First-principles data

According to MACE-MPA-0+D3(BJ) (machine-learned potential), ScHTeSe [Cmc21] (remark: doubtful: it relaxed to a cell whose proportions differ from the given one's by over 8%) has a ΔE_f of -0.89 eV per atom.
According to hybrid DFT (HSE06), CoPt₃Mn₄ intermetallic [C2/m] (remark: not the ground state; doubtful: it includes the strain energy of another functional's geometry) has a ΔE_f of -0.40 eV per atom.
At the DFT (PBEsol) level, ruthenium silicide (RuSi₂) [Immm] shows a ΔE_f of -0.41 eV per atom. When RuSi2 (phase not stated) is measured, the formation enthalpy is -16 kcal/mol (298 K).
According to TPSS, ordered ScIn₀.₅Ga₀.₅O₃ [R3̄] (R-3 order with 33% unlike pairs) (remark: doubtful: it includes the strain energy of another functional's geometry) has a ΔE_f of -2.61 eV per atom.
According to TM, BBi₂Pd₆ [Fm3̄m] has a ΔE_f of -0.28 eV per atom.
At the SevenNet-0 (machine-learned potential) level, barium titanium hafnium oxide (BaTi₂HfO₆) [P4/mmm] shows a ΔE_f of -2.77 eV per atom.
According to vdW-DF2, Co₄Ni₃Ir intermetallic [P2/m] (remark: doubtful: it includes the strain energy of another functional's geometry) has a ΔE_f of 0.13 eV per atom.
At the DFT (r2SCAN) level, platinum cobalt germanide (Pt₄Co₄Ge) [I4/mmm] shows a ΔE_f of -0.13 eV per atom.
According to LAK, LiVPtZn intermetallic [F4̄3m] has a ΔE_f of -0.45 eV per atom.
According to rev-vdW-DF2, niobium vanadium selenide (Nb₃VSe₁₀) [Pm] has a ΔE_f of -0.47 eV per atom.
At the hybrid DFT (HSE06) level, Y9ZnGa2 [Cmmm] shows a ΔE_f of -0.29 eV per atom.
At the optB86b-vdW level, Sr₃Al₂Sn₄ intermetallic [C2/m] (remark: doubtful: it includes the strain energy of another functional's geometry) shows a ΔE_f of -0.53 eV per atom.
At the hybrid DFT (HSE06) level, Sc₂Co₃Al intermetallic [P6₃/mmc] (remark: doubtful: a missing or small moment may come from starting with too little spin, or none) shows a ΔE_f of -0.11 eV per atom.
According to PET-OMat-S+D3(BJ) (machine-learned potential), CTe2 [P42/mnm] has a ΔE_f of 1.21 eV per atom.
At the SCAN+rVV10 level, Hf4C2AsS [P-6m2] (remark: doubtful: it includes the strain energy of another functional's geometry) shows a ΔE_f of -1.31 eV per atom.
At the rev-vdW-DF2 level, ordered Hf₀.₇₅Zr₀.₂₅S₁.₂₅Se₀.₇₅ [P3m1] shows a ΔE_f of -1.59 eV per atom.
According to PET-MAD-S 1.6+D3(BJ) (machine-learned potential), BeBr₆GeKNa [R3] has a ΔE_f of -1.42 eV per atom.
At the rMS-RPBEl level, SrAg₃Ga₂ intermetallic [P6/mmm] shows a ΔE_f of -0.28 eV per atom.
According to hybrid DFT (HSE06), LaHf intermetallic [Pm3̄m] has a ΔE_f of 0.45 eV per atom.
At the r²SCAN+rVV10 level, lanthanum silver silicide (La₂AgSi) [Fm3̄m] shows a ΔE_f of -0.48 eV per atom.
At the PET-OMat-S (machine-learned potential) level, CoNiCu9Al [P3m1] shows a ΔE_f of 0.03 eV per atom.
At the hybrid DFT (HSE06) level, Cd₅HgS₂Te₄ [P3m1] shows a ΔE_f of -0.54 eV per atom.
At the MACE-MPA-0 (machine-learned potential) level, Mg2Gd3In [Cmmm] shows a ΔE_f of -0.25 eV per atom.
According to PET-OMat-S (machine-learned potential), AsC₂SnTa₄ [P6̄m2] has a ΔE_f of -0.50 eV per atom.
At the DFT (r2SCAN) level, indium lead magnesium chloride (In₂PbMgCl₆) [R3̄] shows a ΔE_f of -1.41 eV per atom.
At the hybrid DFT (HSE06) level, Rh₃Ni₃Ru₂Al₈ intermetallic [P4/mmm] (P4/mmm order with 83% unlike pairs) (remark: doubtful: it includes the strain energy of another functional's geometry) shows a ΔE_f of -1.00 eV per atom.
At the rVV10 level, manganese gallium germanide (Mn₆GaGe) [P4/mmm] (remark: not the ground state) shows a ΔE_f of 0.03 eV per atom.
According to MS-PBEl, vanadium nitride (V₄N) [Pm3̄m] has a ΔE_f of -0.45 eV per atom.
According to PET-OMat-S (machine-learned potential), cerium iron carbide (CeFeC₂) [Cc] has a ΔE_f of -0.30 eV per atom.
According to SevenNet-0 (machine-learned potential), quartz (silicon(IV) oxide) [P3₂21] has a ΔE_f of -2.84 eV per atom. When it is measured, the formation enthalpy is -910.9 kJ/mol (low quartz (α-quartz), 298 K).
At the LAK level, S₅Sn₃Te [P31m] (remark: doubtful: it includes the strain energy of another functional's geometry) shows a ΔE_f of -0.40 eV per atom.
According to r²SCAN+rVV10, vanadium rhenium telluride (VRe₃Te₈) [R3̄m] (remark: doubtful: it includes the strain energy of another functional's geometry) has a ΔE_f of 0.10 eV per atom.